When ordered In0.5Ga0.5P (space group P4/mmm) is calculated with r²SCAN, the density of states within about 0.4 eV of the Fermi energy is 0.434 states/eV per atom and the excess enthalpy over a mechanical mixture of Fm-3m InP and Fm-3m GaP is 52.00 meV/atom.

We ran PBEsol on an O dopant on a P site (site 3 of 5) in ordered Ta0.125Nb0.875P (space group Cmm2) (6.25% O substitution) and found that its density of states within about 0.4 eV of the Fermi energy is 0.286 states/eV per atom.

When Cu2In (space group Fd-3m) is calculated with LDA (remark: doubtful), the density of states within about 0.4 eV of the Fermi energy is 0.283 states/eV per atom.

We ran MS1 on K3TiNb2O9 (space group P-3m1) and found that its density of states within about 0.4 eV of the Fermi energy is 0.372 states/eV per atom.

When a neutral vacant Ni site (next to 8 Co and 4 Ni) in intermetallic Co4Ni3Ag (space group P2/m) (32 atoms/cell) is calculated with PBEsol, the density of states within about 0.4 eV of the Fermi energy is 1.165 states/eV per atom, the spin polarisation in the vicinity of the Fermi level is -70.02 %, the net μ_spin per cell is 33.94 μB and the maximum atom-resolved spin moment is 1.790 μB.

When a neutral vacant Rh site (10-fold site) in intermetallic Rh5In7 (space group I4mm) (36 atoms/cell) is calculated with HSE06, the density of states within about 0.4 eV of the Fermi energy is 0.424 states/eV per atom.

When a neutral vacant Hf site (site 1 of 5) in HfSeTe (space group P1) (30 atoms/cell) is calculated with LDA, the density of states within about 0.4 eV of the Fermi energy is 0.293 states/eV per atom.

We ran HSE06 on a neutral K interstitial in K8Na3Tl13 (space group R-3m) (24-atom cell) (remark: doubtful: the average over energy may be far from the value at the Fermi level itself, and can even change the other way) and found that its density of states within about 0.4 eV of the Fermi energy is 0.257 states/eV per atom.

When a P dopant on an As site (site 2 of 2) in cesium molybdenum arsenide Cs2Mo3As3 (space group P-6m2) (1-in-12 replacement) is calculated with r²SCAN, the density of states within about 0.4 eV of the Fermi energy is 0.511 states/eV per atom.

We ran PBEsol on a neutral vacant S site in iron cobalt sulfide FeCo2S4 (space group I41/amd) (28 atoms/cell) (remark: doubtful: the cell isn't fully relaxed) and found that its density of states within about 0.4 eV of the Fermi energy is 0.747 states/eV per atom, its spin polarisation in the vicinity of the Fermi level is -2.95 %, its net μ_spin per cell is 2.585 μB and its maximum atom-resolved spin moment is 2.386 μB.

We ran r²SCAN on HfNb3In2 (space group P1) and found that its density of states within about 0.4 eV of the Fermi energy is 0.727 states/eV per atom, its G_VRH is 43.00 GPa, its isotropic Young's modulus in the Voigt–Reuss–Hill (VRH) scheme is 116.8 GPa, its Poisson's ratio (Voigt–Reuss–Hill average) is 0.358, its longitudinal wave velocity of the polycrystalline aggregate is 4.481 km/s and its polycrystalline shear wave velocity is 2.110 km/s.

We ran PBEsol on hcp Rb and found that its density of states within about 0.4 eV of the Fermi energy is 0.880 states/eV per atom.

We ran r²SCAN+SOC on intermetallic ScHfZrZn3 (space group I4/mmm) and found that its density of states within about 0.4 eV of the Fermi energy is 0.637 states/eV per atom.

We ran r²SCAN on a Rb dopant on a Ba site (12-fold site) in barium arsenide Ba4As (space group R-3m) (1-in-28 replacement) and found that its density of states within about 0.4 eV of the Fermi energy is 1.022 states/eV per atom.

When a Ti dopant on a Hf site (next to 10 Hf and 2 In) in intermetallic Hf5In (space group P-62m) (1-in-30 replacement) is calculated with HSE06, the density of states within about 0.4 eV of the Fermi energy is 0.533 states/eV per atom.

When neutral He in an interstitial position in intermetallic Ca3Au9Sn2 (space group C2/m) (28 atoms/cell) is calculated with HSE06, the density of states within about 0.4 eV of the Fermi energy is 0.276 states/eV per atom.

When Zr3Zn4Se (space group I4/mcm) is calculated with HSE06, the density of states within about 0.4 eV of the Fermi energy is 0.416 states/eV per atom.

When an Ag dopant on a Pd site (13-fold site) in palladium boride Pd3B (space group Pnma) (1-in-24 replacement) is calculated with HSE06, the density of states within about 0.4 eV of the Fermi energy is 0.280 states/eV per atom.

When Te substituting for Fe in Fe2O3 (space group R-3c) (1 in 16) is calculated with r²SCAN (remark: doubtful), the density of states within about 0.4 eV of the Fermi energy is 0.346 states/eV per atom, the spin polarisation in the vicinity of the Fermi level is -97.46 %, the net μ_spin per cell is 72 μB and the maximum atom-resolved spin moment is 4.033 μB.

When a neutral vacant Ca site (13-fold site) in calcium bismuth nitride Ca9Bi3N2 (space group P-3m1) (28 atoms/cell) is calculated with r²SCAN (remark: doubtful: the average over energy may be far from the value at the Fermi level itself, and can even change the other way), the density of states within about 0.4 eV of the Fermi energy is 0.128 states/eV per atom.

When Co2AgAl2 (space group I4/mmm) is calculated with PBEsol, the density of states within about 0.4 eV of the Fermi energy is 0.734 states/eV per atom, the spin polarisation in the vicinity of the Fermi level is -48.26 % and the maximum atom-resolved spin moment is 1.166 μB.

We ran optB88-vdW on neutral Ge on the Se site in LaYGeSe (space group R3m) (28 atoms/cell) and found that its density of states within about 0.4 eV of the Fermi energy is 0.471 states/eV per atom.

When neutral Zr on the Sc site in intermetallic Sc2ZrAl5 (space group I4/mmm) (32 atoms/cell) is calculated with r²SCAN+SOC, the density of states within about 0.4 eV of the Fermi energy is 0.460 states/eV per atom.

We ran r²SCAN on TaSiGe2 (space group P-4m2) and found that its density of states within about 0.4 eV of the Fermi energy is 0.691 states/eV per atom.